Calculated properties

At the r²SCAN+rVV10 level, TiTeSe (space group P2/m) shows a reflectance (450 nm) of 33 %, a reflectance (550 nm) of 34 %, a reflectance (633 nm) of 39 % and a reflectance (650 nm) of 40 %.
According to r2SCAN, ZrTi2Al4 (space group I4/mmm) has a reflectance (450 nm) of 44 %, a reflectance (550 nm) of 52 %, a reflectance (633 nm) of 51 % and a reflectance (650 nm) of 51 %.
At the r2SCAN level, YCo4Ge6 (space group I-42m) shows a reflectance (450 nm) of 49 %, a reflectance (550 nm) of 52 %, a reflectance (633 nm) of 50 % and a reflectance (650 nm) of 50 %.
According to r2SCAN, Mg2Pd3Ag2 (space group R-3m) has a reflectance (450 nm) of 53 %, a reflectance (550 nm) of 58 %, a reflectance (633 nm) of 64 % and a reflectance (650 nm) of 65 %.
According to r2SCAN, U2Co3Si (space group P63/mmc) has a reflectance (450 nm) of 57 %, a reflectance (550 nm) of 61 %, a reflectance (633 nm) of 63 % and a reflectance (650 nm) of 63 %.
According to r²SCAN+rVV10, BiY6Sb3Te2 (space group C2/m) has a reflectance (450 nm) of 37 %, a reflectance (550 nm) of 35 %, a reflectance (633 nm) of 31 % and a reflectance (650 nm) of 31 %.
According to r²SCAN+rVV10, the tin bismuth antimonide Sn2BiSb2 (space group R-3m) has a reflectance (450 nm) of 91 %, a reflectance (550 nm) of 91 %, a reflectance (633 nm) of 91 % and a reflectance (650 nm) of 91 %.
At the r2SCAN level, Ag7Al3 (space group C2/m) shows a reflectance (450 nm) of 67 %, a reflectance (550 nm) of 66 %, a reflectance (633 nm) of 70 % and a reflectance (650 nm) of 71 %.
At the r2SCAN level, Ca3Pd8Ag (space group R3m) shows a reflectance (450 nm) of 49 %, a reflectance (550 nm) of 56 %, a reflectance (633 nm) of 62 % and a reflectance (650 nm) of 62 %.
According to r2SCAN, the Ba-Sr-Zn compound Ba2Sr3Zn2 (space group Cmmm) has a reflectance (450 nm) of 45 %, a reflectance (550 nm) of 56 %, a reflectance (633 nm) of 61 % and a reflectance (650 nm) of 63 %.
At the r2SCAN level, GdIr3B2 (space group P6/mmm) shows a reflectance (450 nm) of 45 %, a reflectance (550 nm) of 47 %, a reflectance (633 nm) of 50 % and a reflectance (650 nm) of 51 %.
At the r2SCAN level, the lanthanum titanium germanide LaTiGe (space group I4/mmm) shows a reflectance (450 nm) of 44 %, a reflectance (550 nm) of 44 %, a reflectance (633 nm) of 47 % and a reflectance (650 nm) of 47 %.
At the r2SCAN level, the Y-Co-Al compound Y2Co3Al14 (space group P63/mmc) shows a reflectance (450 nm) of 57 %, a reflectance (550 nm) of 57 %, a reflectance (633 nm) of 59 % and a reflectance (650 nm) of 60 %.
At the r2SCAN level, the Cu-Zn-Ga compound CuZn2Ga (space group Pmmn) shows a reflectance (450 nm) of 79 %, a reflectance (550 nm) of 73 %, a reflectance (633 nm) of 72 % and a reflectance (650 nm) of 72 %.
At the r2SCAN level, Sr5Ge5Si2 (space group C2/m) shows a reflectance (450 nm) of 43 %, a reflectance (550 nm) of 38 %, a reflectance (633 nm) of 39 % and a reflectance (650 nm) of 39 %.
At the r2SCAN level, the Fe-Al compound Fe3Al (space group P2/m) shows a reflectance (450 nm) of 51 %, a reflectance (550 nm) of 55 %, a reflectance (633 nm) of 57 % and a reflectance (650 nm) of 57 %.